Crystal, Symmetry, Case, expt., Functional, Remark, Result
Zn5SeS4, I-4m2, temperature: 300, -, Boltzmann equation in PBEsol, -, "average lattice thermal conductivity at 300 K from the Boltzmann transport equation (PBEsol) 18.25 W/(m·K); lattice thermal conductivity along the least conductive direction at 300 K (BTE, PBEsol) 15.35 W/(m·K); κ_L,max/κ_L,min at 300 K from the PBEsol phonon BTE 1.28; mean relative phonon linewidth at 300 K (BTE, PBEsol) 1.46 %; relative contribution of phonon coherences to the lattice thermal conductivity at 300 K (BTE, PBEsol) 0.93 %"
Dy₃CuSiS₇, P6₃, -, -, r2SCAN+rVV10, 4f moments left out, magnetization M 0.00 μ_B/atom
Hf₉W₄Co, P6₃/mmc, -, -, "r2SCAN, from the Fermi surface", -, average plasma frequency 1.84 eV
MgZnS₂, Pna2₁, temperature: 300, -, r2SCAN+rVV10, -, "lattice contribution to the thermal conductivity at 300 K, maximized over direction (Boltzmann equation, r2SCAN functional) 13.48 W/(m·K); direction-averaged phonon thermal conductivity of the isotopically pure crystal at 300 K from the Boltzmann transport equation with r2SCAN 13.12 W/(m·K); four-phonon contribution to the total scattering rate of heat-carrying phonons at 300 K (BTE, r2SCAN) 9.1 %; phonon MFP at 50% of cumulative κ_L at 300 K from the Boltzmann transport equation with r2SCAN 178.2 nm; lattice thermal conductivity κ_a at 300 K from r2SCAN BTE calculations 12.10 W/(m·K); BTE-calculated b-direction phonon thermal conductivity κ_ph at 300 K in r2SCAN 12.56 W/(m·K)"
(010)-oriented CsDyCdTe₃ surface, Cmcm, -, -, DFT (r2SCAN), -, surface energy σ 0.19 J/m^2
V₅GeB₂, I4/mcm, gap: HSE06, -, "Meep, on r2SCAN", -, mask ΔBF between two pitches 7.7 nm; contrast for dense lines and spaces on the mask 94.2 %
BaMn₂O₄, Pbcm, -, -, "r2SCAN+U, with HSE06's ε∞", -, low-frequency dielectric constant 13.0
Ca₃Cu₄Sn₄, Immm, -, -, DFT (r2SCAN), -, crystallographic density D_x 5.99 g/cm^3; formation energy ΔE_cp relative to the most competing phases 39 meV/atom; cohesive energy E_c 3.56 eV atom⁻¹; density of states at the Fermi level 0.46 per eV per atom
laurionite-type Pb(OH)I, -, -, "density 6.827 g/cm³ (iodolaurionite, single crystal, 288 K, specific gravity)", DFT (r2SCAN), -, crystallographic density D_x 6.59 g/cm^3; formation energy ΔE_cp relative to the most competing phases -33 meV/atom; cohesive energy E_c 3.36 eV atom⁻¹
Hf₇ZrO₁₆, P1, "gap: HSE06, wavelength: 532, thickness: 500", -, "r2SCAN with independent particles and HSE06's gap, at 532 nm", -, sub-direct-gap refractive index n(532 nm) 2.14; Δn at 532 nm (for hν < direct E_g) 0.055
(010)-oriented Bi₄Se₃S₃ surface, Pmc2₁, -, -, r2SCAN+rVV10, -, surface energy σ 0.47 J/m^2
CdI2-type SiS₂, -, -, -, r2SCAN+rVV10, -, "lattice contribution to the thermal conductivity at 300 K, maximized over direction (Boltzmann equation, r2SCAN functional) 35.53 W/(m·K)"
(110)-oriented Na₂Pd₂Sb surface, C2/c, -, -, DFT (r2SCAN), -, WF 2.68 eV
La₂Al₂Si₃, C2/m, -, -, "r2SCAN, quasi-harmonic to first order", -, α_V/3 at 300 K (r2SCAN) 10.24 10⁻⁶/K; average linear thermal expansion coefficient from 300 to 1000 K calculated with r2SCAN 11.0 10⁻⁶/K; r2SCAN-calculated mean Grüneisen constant at 300 K 1.36; constant-volume thermal pressure coefficient at 300 K from the r2SCAN functional 2.23 MPa/K
Ba₃Ta₄O₁₂, Im3̄m, "temperature: 300, mass of: Ta, mass: 92.9", -, "Boltzmann equation in the hybrid HSE06, with Ta's mass set to 92.9", -, "mean relative phonon linewidth at 300 K (BTE, HSE06, one element's mass changed) 1.39 %; coherence fraction κ_C/κ_L at 300 K (HSE06 phonon BTE, one element's mass changed) 5.39 %; HSE06-BTE ratio of four-phonon to total scattering for heat-conducting modes at T = 300 K, with the mass of one atomic species altered 3.1 %; MFP above which phonons carry half of the heat at 300 K (HSE06 Boltzmann transport, mass of one element altered) 59.1 nm"
YAg, Pm3̄m, -, -, DFT (r2SCAN), -, "product λ⟨ω²⟩ of EPC constant and mean square phonon frequency in r2SCAN, with any SOC correction 46 meV²; r2SCAN logarithmically averaged phonon energy ħω_log, with the spin-orbit coupling correction if any 9.2 meV"
Rb₂CdSnTe₄, I4̄2m, -, -, "full matrix elements in PBEsol, on HSE06's bands", -, electron mobility μ_e (full matrix elements) 81 cm²/(V s)
Sr₃Ga₂O₆, I4/mmm, -, -, hybrid DFT (HSE06), -, theoretical band gap 2.85 eV
CsAu₃Te₃, Pm3̄n, -, -, "r2SCAN, for the best-conducting or the mean polarisation", above a zero of ε1 at 0.84 eV that is too damped to count, lowest plasmon energy for the most conductive or the average polarisation 10.14 eV
(102)-oriented BaAgTeF surface, P4/nmm, -, -, r2SCAN+rVV10, -, surface energy σ 0.51 J/m^2
monoclinic wolframite-type CuWO₄, -, -, -, r2SCAN+U, without scattering by spins, "κ_ph,a (300 K, r2SCAN+U BTE) 6.59 W/(m·K); lattice thermal conductivity along the b axis at 300 K (BTE, r2SCAN+U) 6.53 W/(m·K); c-axis lattice thermal conductivity at 300 K from the Boltzmann transport equation with r2SCAN+U 7.32 W/(m·K); lattice thermal conductivity along the most conductive direction at 300 K (BTE, r2SCAN+U) 9.26 W/(m·K); κ_l,avg (300 K, isotopically pure, BTE, r²SCAN+U) 6.96 W/(m·K)"
ZnSO₃, Pnma, -, -, Boltzmann equation in r2SCAN, -, "off-diagonal fraction κ_OD/κ_L at 300 K (BTE, r2SCAN) 22.74 %; ratio of maximum to minimum directional lattice thermal conductivity at 300 K from the Boltzmann transport equation with the r2SCAN functional 1.18; worst-direction phonon thermal conductivity k_ph at 300 K (Boltzmann transport, r2SCAN) 1.64 W/(m·K); average relative linewidth ⟨Γ/ω⟩ at 300 K from the r2SCAN phonon Boltzmann equation 5.03 %; average lattice thermal conductivity at 300 K (r2SCAN) 1.78 W/(m·K)"
MgHfN₂, I4₁/amd, -, -, DFT (r2SCAN), -, average volume per atom 11.1 Å³/atom
Zr₂GaN, P6₃/mmc, -, -, DFT (r2SCAN), -, "electrical resistivity of a square nanowire 8 nm wide at 300 K (r2SCAN, with any SOC correction) 44.5 μΩ cm; r2SCAN Drude scattering time τ of electrons at 300 K, including any SOC correction 10.2 fs; ρ_ph(77 K) from Ziman's formula (r2SCAN, with any SOC correction) 4.53 μΩ cm; r2SCAN plasma energy including any spin-orbit correction 4.04 eV; relative increase in electron-phonon resistivity with temperature at 300 K in r²SCAN (spin-orbit correction included, if any) 0.378 % per K; maximum-to-minimum directional resistivity ratio from r2SCAN with any spin-orbit coupling correction 1.18"
mariinskite (BeCr₂O₄), -, temperature: 300, -, Boltzmann equation in PBEsol, -, "mean relative phonon linewidth at 300 K (BTE, PBEsol) 0.52 %; relative contribution of phonon coherences to the lattice thermal conductivity at 300 K (BTE, PBEsol) 1.03 %"
GaAlSb₂, R3m, "temperature: 300, mass of: Al, mass: 69.7", -, "Boltzmann equation in r2SCAN+rVV10, with Al's mass set to 69.7", -, "off-diagonal share of the phonon thermal conductivity at 300 K from r2SCAN Boltzmann transport with one atomic species assigned a different mass 0.19 %; four-phonon scattering fraction for heat-carrying modes at 300 K from the Boltzmann transport equation with r2SCAN and an altered atomic mass for one element 21.6 %; κ-weighted median phonon MFP at 300 K with mass substitution on one element (Boltzmann transport, r2SCAN meta-GGA) 751.7 nm; BTE-calculated LTC along the a axis at 300 K using r2SCAN with one element assigned a different mass 40.56 W/(m·K); b-axis lattice thermal conductivity at 300 K (BTE, r2SCAN) with the atomic mass of one element changed 40.56 W/(m·K); r²SCAN Boltzmann transport lattice thermal conductivity κ_lat along c at 300 K with an artificial mass for one element 36.82 W/(m·K)"
CuCr2S4, Fd-3m, -, -, "r2SCAN, from the optical spectrum", -, conduction-electron plasma energy 1.71 eV
Ba₂Nd₃Te₆, C2/m, -, -, r2SCAN+rVV10, -, E_form -1.85 eV atom⁻¹
gamma-In₂Se₃, P6₁, -, -, "r2SCAN+rVV10 with the gap of HSE06, with independent particles", -, highest principal refractive index n_max (1550 nm) 2.68
Sc₅TeS₅, C2/m, -, -, DFT (r2SCAN), -, crystallographic density D_x 3.74 g/cm^3; formation energy ΔE_cp relative to the most competing phases 135 meV/atom; cohesive energy E_c 5.31 eV atom⁻¹; density of states at the Fermi level 0.46 per eV per atom
HBr phase III, Cmc2₁, -, -, hybrid DFT (HSE06), -, theoretical minimum direct energy gap 5.91 eV; theoretical electronic band gap E_g with SOC included 5.81 eV
SrSbBr, P21/m, -, -, r2SCAN+rVV10, -, average volume per atom 30.2 Å³/atom